Simulation summary

1. WVO4 (Pc): DFT-PBE average distance from W to its 7 nearest neighbors 2.045 angstrom